Calculations on a Zn substitutional on Cd (site 4 of 4) in Cd2 Hg1 Te3 (Pm, no. 6) (sublattice concentration 1/8) with DFT-r2SCAN yield a substitution energy E_sub of 0.1 eV.

Calculations on a Sn substitutional on Ga in WZ GaAs (sublattice concentration 1/24) with PET-OMat-S (machine-learned potential) yield a substitution energy E_sub of 0.8 eV.